DFT results

compound, space group, method, remark, result
Pb2Cu(OH)4Cl2, P4mm, r2SCAN+U+rVV10, -, average spin moment per Cu atom including induced moments 1 μB
Li4CrOsO6, "C2, No. 5", r²SCAN, -, average spin moment per Cr atom including induced moments 2.84 μB; average spin moment per Os atom including induced moments 2.81 μB
FrMgNiF6, Imma, r2SCAN+U, -, average spin moment per Ni atom including induced moments 1 μB
CrB-type LuGa, -, r²SCAN, -, average spin moment per Lu atom including induced moments 0.20 μB
Ca2TiVO6, P21/c, r2SCAN+U, -, average spin moment per V atom including induced moments 1 μB
EuAl2As2O7, "R32, No. 155", r2SCAN+U, -, average spin moment per Eu atom including induced moments 6.99 μB
Cs2LiVF6, C2/m, r2SCAN+U, -, average spin moment per V atom including induced moments 2 μB
Zr6CrBi2, "P-62m, No. 189", r²SCAN, -, average spin moment per Cr atom including induced moments 2.83 μB
Y2CoIrAl, "Imm2, No. 44", r²SCAN, -, average spin moment per Co atom including induced moments 0.98 μB
AgVAsO6, C2/c, r²SCAN, -, average spin moment per Ag atom including induced moments 1 μB
GdSeI, "Pmmn, No. 59", r2SCAN+rVV10, -, average spin moment per Gd atom including induced moments 7 μB
LaCuTa2O7Br, "P4/mmm, No. 123", r²SCAN, -, average spin moment per Cu atom including induced moments 0.86 μB
Mg2FeNbO6, "R3, No. 146", r2SCAN+U, -, average spin moment per Fe atom including induced moments 5 μB
NiSeO4, Cmcm, r2SCAN+U, -, average spin moment per Ni atom including induced moments 2 μB
RbCeMnO4, "Imma, No. 74", r2SCAN+U, -, average spin moment per Mn atom including induced moments 4 μB
NiIr2F9, "P321, No. 150", r²SCAN, -, average spin moment per Ni atom including induced moments 1 μB
K3Cr(PO4)2, C2/m, r2SCAN+U, -, average spin moment per Cr atom including induced moments 3 μB
Pd3Pt, "Cmmm, No. 65", r²SCAN, -, average spin moment per Pt atom including induced moments 0.32 μB
orthorhombic gadolinium manganite, -, r2SCAN+U, -, average spin moment per Gd atom including induced moments 7 μB; average spin moment per Mn atom including induced moments 4 μB
FeAl2B2, "P4/mbm, No. 127", r²SCAN, -, average spin moment per Fe atom including induced moments 0.53 μB
pyrochlore Tm2Mn2O7, -, r2SCAN+U, -, average spin moment per Mn atom including induced moments 3 μB
HgFeCl2, C2/m, r2SCAN+U+rVV10, -, average spin moment per Fe atom including induced moments 4 μB
Li2NiP2S6, P312, r²SCAN, -, average spin moment per Ni atom including induced moments 2 μB
MnVO4, "Pc, No. 7", r2SCAN+U, -, average spin moment per Mn atom including induced moments 4 μB
SrRhOsO6, "P312, No. 149", r²SCAN, -, average spin moment per Os atom including induced moments 1 μB
CoFeSbO6, "P-31c, No. 163", r2SCAN+U, -, average spin moment per Co atom including induced moments 1 μB; average spin moment per Fe atom including induced moments 5 μB
YRuF6, "R-3, No. 148", r²SCAN, -, average spin moment per Ru atom including induced moments 1 μB
V2WMn3, "P4/mmm, No. 123", r²SCAN, "may be wrong, to judge by measurements", average spin moment per V atom including induced moments 2.1 μB
MgNi3C, Pm-3m, r²SCAN, -, average spin moment per Ni atom including induced moments 0.18 μB
MnGaB, Cmmm, r²SCAN, "With all its spins parallel, the crystal lies 8.3 meV per spin above this order in r2SCAN, which is far less than in the model. So its spins don't follow the model, and none of these values can be relied on", average spin moment per Mn atom including induced moments 2.31 μB
Rb2LaOsO6, "Fm-3m, No. 225", r²SCAN, -, average spin moment per Os atom including induced moments 0.91 μB
ScZrFe2, "P4/mmm, No. 123", r²SCAN, -, average spin moment per Fe atom including induced moments 1.36 μB